Calculated properties

Crystal	Symmetry	Case	Theory	Remark	Result
thermal ALD of Ru on Ru(10-11) from Ru(C2H5)Cp(CO)2, then H2O	-	doses: 10 Pa for 2 s then 100 Pa for 10 s, with 5 s purges	a mean-field microkinetic model on RPBE//rev-vdW-DF2 (worse than guessing on published processes)	this model missed its lab check; the model has no sink for the precursor's carbon, so any that stays limits growth; no growth of Ru, with solid C favoured; that may be false, as this functional puts deposition too far uphill	net Ru gain per ALD cycle at a substrate temperature of 100 °C 0.00 atoms/nm²; net Ru gain per ALD cycle at a substrate temperature of 200 °C 0.00 atoms/nm²
β-Si3N4(0001) with 6.0 NH2 and 6.0 NH per nm²	-	reaction N-InMe(NH2)* + NH3 → N-In(NH2)2* + CH4 (co-reactant's ligand exchange; following N-H* + InMe3 → N-InMe2* + CH4 and then N-InMe2* + NH3 → N-InMe(NH2)* + CH4; the grafted In is bonded to one N and two NH2 of the surface), 1.50 nm² cell	transition-state theory on HSE06-D3(BJ)//r²SCAN+rVV10	r2SCAN+rVV10 missed its lab check on barriers	log10 reaction rate (s⁻¹ per free site, from the gas, 1 Torr, 100 °C) -13.4; log10 reaction rate (s⁻¹ per free site, from the gas, 1 Torr, 200 °C) -10.1; log10 reaction rate (s⁻¹ per free site, from the gas, 1 Torr, 300 °C) -7.9; log10 reaction rate (s⁻¹ per free site, from the gas, 1 Torr, 400 °C) -6.3; log10 surface reaction rate constant (s⁻¹, from the adsorbed state, 100 °C) -7.9; log10 surface reaction rate constant (s⁻¹, from the adsorbed state, 200 °C) -3.6
amorphous In-Ga-Zn-O (In:Ga:Zn = 1:3:2)	-	O atom (neighbours Ga at 1.83 Å (which has 4 O), Zn at 2.03 Å (4 O), Zn at 2.06 Å (4 O), In at 2.30 Å (6 O)), non-defective cell, melt-quench realization 5, spectrum broadened by 1 eV, photon energies calibrated using the experimental ZnO peak	LAK with a full core hole on r²SCAN geometries	not checked against measurements; a learned potential made the glass	X-ray absorption cross-section σ at O K-edge peak 1 of 3 1.29 Mb; O K-edge XAS peak cross-section (peak 2 of 3) 0.52 Mb; maximum cross-section of the 3rd of 3 peaks in the O K-edge absorption spectrum 0.36 Mb
bare Ta(110)	-	C atom (bonded to 2 C and N, and to Ta of the surface) of intact adsorbed aniline, coverage 0.81 per nm²	RPBE ΔSCF on r²SCAN+rVV10 geometries	not checked against measurements	core-level C 1s binding-energy shift (relative to C bonded to N and 2 C in gaseous aniline, after adding the adsorbate-free surface's work function) -0.54 eV
fluorinated w-ZnO(10-10), 11.9 F nm⁻²	-	surface Zn atom (bonded to 2 O and F, and to I of the adsorbate; 1.1 Å below the adsorbate-free surface's top heavy atom) beside reacted SiH2I2 (split into FH2ISi (with F from the slab, with no bond to the surface) and I (on Zn)), θ = 0.75 nm⁻²	r²SCAN ΔSCF on r²SCAN+rVV10 geometries	its lab check passed, but had no case like this; the surface is metastable, as it has a lower form; other products may be lower	Zn 2p3/2 binding energy shift relative to the substrate peak 0.25 eV; Zn 2p3/2 initial-state shift vs. the substrate line 0.05 eV; relaxation contribution to the Zn 2p3/2 chemical shift with respect to the substrate peak 0.20 eV
clean Ge(100)-p(2×2) with buckled dimers	-	Ru atom (bonded to 7 C, and to 3 Ge of the surface) of intact adsorbed Ru(EtCp)2, θ = 0.78 nm⁻²	r²SCAN ΔSCF on r²SCAN+rVV10 geometries	its lab check passed, but had no case like this; partly dissociated, with a bond stretched by over 18%; its calibration, in a metal, may not carry over; less sure for a transition metal in a compound	binding energy E_b of the ruthenium 3d5/2 level with respect to the vacuum level of the surface without adsorbates (calibrated to one measured line) 285.25 eV
interface-adjacent H interstitial in the HfO₂/GaN(0001) heterostructure	-	N-face (000-1) GaN against HfO₂, interface 2, 0.1 Å into the GaN, neighbours 1 N (charge +1) or 2 Hf (charge -1)	HISS	one site in one model; a metastable level in HSE06; the H stays a proton, with its electrons on the stack's own atoms; the same calculation in HSE06 missed its lab check	ε(0/-1) − E_VBM, GaN 2.40 eV
substitutional Mg at the Ti site 0.4 Å below the Si/Ti-terminated TiSi(210) surface	-	axes b < c < a	BEEF-vdW on rescaled rev-vdW-DF2 geometries	the same calculation in rev-vdW-DF2 missed its lab check on pure metals	substitution energy of Mg for Ti relative to bulk Mg and bulk Ti 0.89 eV; ΔE_seg (this site minus the equivalent site at 5.1 Å depth) -1.46 eV
a-SiC:H (42 at.% H, Si₄₀C₄₄H₆₀)	-	reaction Si-H + H2S → Si-SH + H2 of one molecule with one Si-H bond, at one 1.48 Å bond picked as typical, with the attacked Si bonded to 1 H, 1 C and 2 Si, and the leaving H to 1 Si, with the molecule beside it, before it reacts	r²SCAN+rVV10	the glass is a bond-switching model	distance of the departing hydrogen atom from the attacked silicon atom 1.49 Å; Si–S_mol distance at the attacked Si 4.35 Å; distance d(S–H) between the molecule's S and the H being transferred 1.34 Å; H(leaving)–H(transferred) distance 1.87 Å
Si₂H₆* → 2 SiH₃* on Cl-precovered, Si-terminated NbSi₂(10-12) (9.1 Cl nm⁻²)	-	slab cell with a surface area of 1.53 nm²	RPBE//rev-vdW-DF2	the surface itself rearranges; the layer rearranges into a lower form than its reference; an adsorbed state may be short-lived; it may split as it lands; the layer has a lower arrangement that the search missed; counts from the reactant's rearranged layer; the top may be too high, as its layer is in a higher form than the reactant's; the search may have missed a lower arrangement of the layer; may include a further rebuilding of the surface; getting through the layer probably has a higher barrier; only an estimate, as no saddle converged; the reactant is unbound in this method, so this means little	activation energy from the adsorbed reactant 2.56 eV
bond scission step Al(CH₃)₂Cl* → Al(CH₃)₂* + Cl* on the Al/Ir-terminated (110) facet of IrAl at an initial coverage of 9.8 F* per nm²	-	slab cell with a surface area of 1.02 nm²	r²SCAN+rVV10//rev-vdW-DF2	the same calculation in rev-vdW-DF2 missed its lab check on clean surfaces' barriers; the surface itself rearranges; the layer rearranges into a higher form than its reference, and a lower one may exist; an adsorbed state may be short-lived; it may split as it lands; the layer has a lower arrangement that the search missed; the saddle has no imaginary mode on a rigid slab; the search may have missed a lower arrangement of the layer; may include a further rebuilding of the surface	activation energy from the adsorbed reactant 0.05 eV
amorphous In-Ga-Zn-O (In:Ga:Zn = 5:1:6)	-	Zn atom (bonded to 4 O; 2.90 Å from the defect) (the lower in coupling of 2 such) at interstitial H (charge -1; as H on metal; nearest metals Zn at 1.7 Å, Zn at 1.8 Å, Zn at 2.9 Å, Zn at 2.9 Å and In at 3.1 Å)	HSE06 on r²SCAN geometries	such values missed their lab check; a learned potential made the glass; usually not the lowest form at this charge	⁶⁷Zn quadrupolar coupling constant C_Q -12.5 MHz
GaAl₃P₄	P-43m, #215	Re-for-Al substitution, ordered alloy	DD-RSH-CAM	-	d_NN(Re–P) at q = -1 2.30 Å; Re dopant offset from the lattice site at q = -1 0.07 Å
amorphous In-Zn oxide (In:Zn = 1:2)	-	O atom (bonded to 1 In and 2 Zn; to 1 In and 3 Zn without the defect; 1.68 Å from the defect) at interstitial H (charge -1; as a hydroxyl; nearest metals Zn at 2.2 Å, Zn at 2.4 Å, Zn at 2.5 Å, In at 2.7 Å and In at 2.7 Å)	r²SCAN	such values missed their lab check; a learned potential made the glass; metals trap two of the electrons, and in HSE06 such forms are almost never as stable as charge +1; includes a lasting rearrangement of the glass	electric quadrupole coupling constant C_Q of the O-17 nucleus 3.26 MHz; quadrupole asymmetry parameter η 0.28
SiGe (F-43m) at a substitutional Mn doping level of 7.3×10²⁰ cm⁻³ (Si-site dopant fraction x = 3.12%)	-	chemically ordered alloy, periodic neutral impurities, r2SCAN lattice of the undoped host, spin-orbit coupling neglected	LAK on r²SCAN geometries	not checked against measurements; its carriers are neither clearly free nor bound; the valence band edge is ill-defined	ΔE on doping, lowest split VBM level (majority spin) -0.364 eV; majority-spin spectral weight of the lowest VBM sublevel 53 %; shift due to doping of the second-lowest majority-spin level arising from the splitting of the valence band maximum (VBM) 0.683 eV; spectral weight of the second-lowest VBM-derived level (majority spin) 44 %
the gas-phase protolysis TiFI3 + HI → TiI4 + HF	-	-	transition-state theory with Eckart tunneling on ωB97M-V//ωB97X-D3(BJ)	this method missed its lab check on rates	decadic logarithm of the reaction rate constant in cm³ per molecule per second at 100 °C in the high-pressure limit -24.7; decadic logarithm of the reaction rate constant in cm³ per molecule per second at 200 °C in the high-pressure limit -22.4; decadic logarithm of the reaction rate constant in cm³ per molecule per second at 300 °C in the high-pressure limit -20.9; decadic logarithm of the reaction rate constant in cm³ per molecule per second at 400 °C in the high-pressure limit -19.8
two-layer HfSSe on HfSe₂ heterostructure in the AbC CaB stacking, with S-Hf-Se sequence from the bottom in the top layer	-	stacking written from the bottom layer up, anion sites capitalized, lattice mismatch fully accommodated by strain	HSE06-D3(BJ) on r²SCAN+rVV10 geometries	not checked against measurements	ΔV (top vacuum − bottom vacuum) -47.7 mV
wurtzite aluminum nitride	P6₃mc, #186	complex of a Ti-for-Al substitution and a H interstitial, charge -2, spin 1, about Cs symmetry, nucleus: Al with 4 N at 1.84 to 1.93 Å, 3.04 Å from the atom with the most spin, mean of 2 alike	HSE06	the isotropic part lacks core polarization	²⁷Al principal hyperfine constant A_ii (smallest in magnitude) -0.06 MHz; intermediate-magnitude principal component of A(²⁷Al) -2.63 MHz; largest-magnitude principal value of the ²⁷Al hyperfine tensor -3.18 MHz
gaseous SnMe3(OH)	-	name: hydroxotrimethyltin	binary-encounter-Bethe (BEB) theory on G0W0 levels//ωB97X-D3(BJ)	this method missed its lab check	σ_max (total electron-impact ionization) 15.7 Å²
a-In-Ga-O (cation ratio In:Ga = 1:2)	-	O atom (neighbours Ga at 1.83 Å (which has 4 O), Ga at 1.85 Å (4 O), In at 2.09 Å (6 O); 3.5 Å from the defect) at an O vacancy (charge +2; the missing O was bonded to 1 In and 2 Ga; nearest metals In at 2.4 Å, Ga at 2.5 Å, Ga at 2.6 Å, Ga at 2.8 Å and Ga at 3.2 Å), spectrum broadened by 1 eV, photon energies calibrated using the experimental ZnO peak	LAK with a full core hole on r²SCAN geometries	not checked against measurements; a learned potential made the glass; includes a lasting rearrangement of the glass	X-ray absorption cross-section σ at O K-edge peak 1 of 3 0.96 Mb; O K-edge XAS peak cross-section (peak 2 of 3) 1.09 Mb; maximum cross-section of the 3rd of 3 peaks in the O K-edge absorption spectrum 0.37 Mb
sphalerite (zinc sulfide)	-	Ge-for-Zn substitution, spin-polarized, total moment 0 μB at charge state +2 and 1 μB at charge state +1	r²SCAN	such energies were too low in their lab check	classical (Franck-Condon) emission energy for radiative electron capture at charge +2 0.85 eV; optical ionization energy (vertical) for electron detrapping from charge +1 2.38 eV; vertical PL energy, valence band hole captured by the defect at q = +1 0.33 eV; vertical optical transition energy for hole ionization at q = +2 1.86 eV
GaN(0001), with three F for every four top Ga atoms, after adsorbing 3.8 HF per nm²	-	1.05 nm² cell	HSE06//r²SCAN+rVV10	a rebuilt layer, which a real surface needn't reach; the polar slab has an unscreened field	vacuum-referenced VBM of the slab's upper half -8.25 eV; E_LUMO − E_vac for the upper half of the slab -4.13 eV
AbC AcB-stacked antiparallel bilayer ZnI₂ of CdI₂ type	-	site order: bottom to top, uppercase = anion	rev-vdW-DF2 with spin-orbit coupling	not checked against measurements	average electrostatic potential at the top-layer atoms relative to the bottom-layer atoms 11.1 mV
a-Ga-Zn-O (cation ratio Ga:Zn = 1:1)	-	O atom (bonded to 4 Zn; to 3 Zn without the defect; 2.50 Å from the defect) at an O vacancy holding two H (charge 0; as two H on metals; the missing O was bonded to 1 Ga and 2 Zn; nearest metals Ga at 1.8 Å, Zn at 2.0 Å, Zn at 2.1 Å, Zn at 2.8 Å and Zn at 3.7 Å)	LAK on r²SCAN geometries	such values missed their lab check; a learned potential made the glass	electric quadrupole coupling constant C_Q of the O-17 nucleus 1.03 MHz
gallium phosphide	F-43m, #216	substitutional In on the Ga site at the Ga-core 30° Shockley partial, Burgers vector 1/6⟨112⟩, line along ⟨110⟩, glide plane (111), core structure: glide set, with its core atoms paired along the line, one defect per 15.4 Å of line	r²SCAN	this method missed its lab check in Si	defect–dislocation binding energy at E_F = E_V + 0.42 eV, positive for attraction 0.25 eV; defect–dislocation binding energy at E_F = E_V + 1.47 eV, positive for attraction 0.24 eV
rutile magnesium fluoride	-	Bi-for-Mg substitution	r²SCAN with HSE06 band edges	-	E_ZPL (hole capture, initial charge 0) 6.83 eV; relaxation energy for hole capture in charge state 0 1.88 eV; mean phonon energy ħω for hole capture at q = 0 51 meV; lower-bound estimate of the Huang–Rhys parameter S for hole trapping in charge state 0 36.8; classical hole capture barrier (q = 0) 3.27 eV; FWHM at 300 K of the luminescence from hole capture by a centre of charge 0 0.84 eV
an intermediate of the gas-phase ligand exchange CuI + TiCl4 → CuCl + TiCl3I	-	singlet, with both the old and the new bonds	ωB97M-V//ωB97X-D3(BJ)	not checked against measurements	H_rel (298 K, separated reactants as zero) -43.9 kJ/mol
amorphous In-Ga-Zn-O (In:Ga:Zn = 2:1:1)	-	Zn atom (bonded to 4 O; 3.54 Å from the defect) at an O vacancy (charge 0; the missing O was bonded to 3 In and 1 Zn; nearest metals Zn at 1.5 Å, In at 2.1 Å, In at 2.1 Å, In at 2.6 Å and In at 3.5 Å)	r²SCAN	such values missed their lab check; a learned potential made the glass; it may ionize in a larger cell; the sign means little, as η is near 1	⁶⁷Zn quadrupolar coupling constant C_Q -14.8 MHz; quadrupole asymmetry parameter η 0.99
HfO₂ (polar orthorhombic Pca2₁) doped with Gd on 6.25% of the cation sublattice and charge-balanced by vacancies on 1.56% of O sites	-	epitaxially strained to the (001) plane of the polar phase at -2% biaxial strain, in its own lowest-energy orientation, single Hf₃₀Gd₂O₆₃ SQS	PBEsol	not checked against measurements; 4f levels left out	computed E_g (counting any defect levels) 3.44 eV
Ti₃AlC(001)/m-HfO₂(001)/Ti₃AlC(001) stack	-	Al atom (bonded to 8 Ti at 2.63 to 2.84 Å and 1 Nb at 2.65 Å; bonded to the added Nb; 0.3 Å into the electrode from the electrode's outer plane) at Nb on Hf's site (2.2 Å into the monoclinic HfO2(001) from the electrode's outer plane) in a stack	r²SCAN ΔSCF	atoms' shifts narrowly missed their lab check; one small model of the interface; the stack's own moments are left out; the frozen core made Al's shifts 12% off in test molecules	Al 2p core-level shift relative to the same atom in the defect-free structure -0.24 eV
diamond cubic silicon	-	complex of a substitutional Bi impurity and a substitutional C impurity, charge 0, spin 1/2, about C3v symmetry, nucleus: C with 3 Si at 1.93 Å and 1 Bi at 2.60 Å, part of the defect and with the most spin	PBEsol on HSE06 geometries	-	A_iso(¹³C) 73.8 MHz; b(¹³C) (where A∥ = a + 2b) 18.3 MHz; atomic spin population (Voronoi partitioning) 0.213 electrons
interface-adjacent O interstitial in the Al₂O₃/Al₀.₂₅Ga₀.₇₅N(0001) heterostructure	-	5.9 Å into the Al0.25Ga0.75N from interface 1, the Ga face, (0001), of Al0.25Ga0.75N against Al2O3, bonded to 1 Al + 3 Ga at charge +2, bonded to 1 Al + 2 Ga at charge -2	HISS	one site in one model; includes a wider rearrangement of the stack; the defect moves or rebonds away from this site; the same calculation in HSE06 missed its lab check	ε(+2/0) − E_VBM, Al₀.₂₅Ga₀.₇₅N 1.99 eV